Calculated properties

RhCo5Ni4 [P1, #1], palladium substitutional on nickel (site 2 of 4), 1 out of 12 | PET-OMat-S (machine-learned potential) | substitution energy: 0.3 eV
Nb6SnS8 [P-3, #147], neutral oxygen in an interstitial position, 30-atom supercell | vdW-DF-cx | density of states within about 0.4 eV of the Fermi level: 0.277 states/eV per atom